DFT results

Within r²SCAN+rVV10, Sb substituting for S (site 2 of 4) in Mo3ReS8 [Imm2] (12.5% Sb) (remark: doubtful: the average over energy may be far from the value at the Fermi level itself, and can even change the other way) is found to have a density of states N(E) averaged over approximately E_F ± 0.4 eV of 0.029 states/eV per atom.
ZnO [P42/mnm, tetragonal] (under +3% of biaxial strain in the (001) plane) was studied in HSE03, where its calculated largest energy gap near the Fermi level equals 2.134 eV and its calculated ε(lowest unoccupied) − ε(highest occupied) equals 2.134 eV. Experimentally, unstrained ZnO (wurtzite, P63mc) has a band gap of 3.2 eV.
In substituting for Cd (site 2 of 2) in MgCdZnS3 [P3m1] (1 in 6) was studied in GGA-PBE, where its cell length a equals 4.020 Å, its c-axis length equals 19.92 Å, its doped-site bond distance d_avg, averaged over the 4 nearest neighbours equals 2.587 Å and its volumetric strain based on volume per atom equals 1.062 %.
Within GGA-PBE, Ga3AlInAsSb4 [Cm, monoclinic] (remark: doubtful: it includes the strain energy of another functional's geometry) is found to have an E_f of -0.18 eV atom⁻¹.